{"formula": "SiTe", "sg": "P-3m1", "case": "sheet, 4 layers", "xc": "HSE03+SOC", "density of electronic states g(E) within roughly 0.2 eV on either side of the Fermi level [states/eV per atom]": 0.066}
{"formula": "LiCd2InTe4", "sg": "I-42m", "case": "Si substituting for In, 1 in 4", "xc": "mBEEF", "remark": "doubtful: the moment doesn't fit the electron count, so bands are partly filled on this k-mesh", "net spin magnetic moment per cell [Bohr magnetons]": 0.502, "max. atomic spin moment ms [Bohr magnetons]": 0.089}
{"formula": "NbFeNiGa(100)", "sg": "I-4m2, No. 119", "case": "3.8 Å film", "xc": "r²SCAN", "workfunction [eV]": 4.00}
{"formula": "HfTaNb(100)", "sg": "I4mm, No. 107", "case": "5.0 Å film", "xc": "r2SCAN+SOC", "remark": "doubtful: it includes the strain energy of another functional's geometry", "surface energy per unit area [J/m^2]": 2.14}
{"formula": "CdCl2-type CdBr2", "sg": "R-3m", "case": "sheet, 5 layers", "xc": "r2SCAN+D3(BJ)", "mean NN distance [Å]": 2.787, "z_max − z_min of the atomic positions [Å]": 28.49, "mean spacing of neighbouring layers [Å]": 6.335}
{"formula": "YMnPt6", "sg": "P4/mmm, No. 123", "case": "point defect Fe_Pt (next to 8 Pt and 4 Y), 1 in 24", "xc": "r²SCAN", "cell parameter a [Å]": 4.017, "cell length c [Å]": 7.974, "mean dopant-site bond length (CN = 12) [Å]": 2.868, "change in average atomic volume [%]": -0.170}
{"formula": "Ti5Te", "sg": "Cmmm, No. 65", "case": "neutral point defect O_i, 36-atom cell", "xc": "r²SCAN", "density of electronic states g(E) within roughly 0.4 eV on either side of the Fermi level [states/eV per atom]": 1.095}
{"formula": "Ni5Si", "sg": "Pmmn, No. 59", "case": "neutral point defect B_i, 24-atom cell", "xc": "HSE06", "density of electronic states g(E) within roughly 0.4 eV on either side of the Fermi level [states/eV per atom]": 0.277, "spin polarisation near the Fermi level [%]": -13.20, "net spin magnetic moment per cell [Bohr magnetons]": 10.55, "max. atomic spin moment ms [Bohr magnetons]": 0.865}
{"formula": "NiCuSb2(11-20)", "sg": "P-3m1, No. 164", "case": "6.1 Å film", "xc": "PBEsol", "surface energy per unit area [J/m^2]": 1.04}
{"formula": "InGa5AlAs7", "sg": "Cm, No. 8", "case": "point defect S_As (site 7 of 7), 1 in 21", "xc": "HSE06", "calculated widest gap in the density of states around EF [eV]": 1.083, "calculated gap between the highest occupied and lowest unoccupied levels [eV]": 0.000}
{"formula": "Mg2HfGa5(100)", "sg": "I4/mmm, No. 139", "case": "8.0 Å film", "xc": "r²SCAN", "workfunction [eV]": 4.13}
{"formula": "UNi4Zn", "sg": "F-43m, No. 216", "case": "point defect In_Zn, 1 in 4", "xc": "r2SCAN+SOC", "density of electronic states g(E) within roughly 0.4 eV on either side of the Fermi level [states/eV per atom]": 1.248}
{"formula": "Yb3Cu4Si4", "sg": "C2/m, No. 12", "case": "point defect Al_Si (6-fold site), 1 in 12", "xc": "N12", "density of electronic states g(E) within roughly 0.4 eV on either side of the Fermi level [states/eV per atom]": 0.483}
{"formula": "RbCl3(100)", "sg": "P-1, No. 2", "case": "22.0 Å film", "xc": "HSE12s", "remark": "doubtful: the run may have ended in a false, metastable or unconverged electronic or spin state", "calculated minimum vertical band gap [eV]": 3.784}
{"formula": "Zn2SbNi3O8", "sg": "R-3m", "case": "Au substituting for Zn, 1 in 4", "xc": "r2SCAN+rVV10", "remark": "not the ground state; doubtful: it includes the strain energy of another functional's geometry", "substitution energy [eV]": 4.88}
{"formula": "Co11Cu3", "sg": "P-6m2, No. 187", "xc": "PBEsol+DMFT", "largest local d moment surviving at long times in the paramagnet [Bohr magnetons]": 0.970, "maximum equal-time d-shell moment [Bohr magnetons]": 1.622}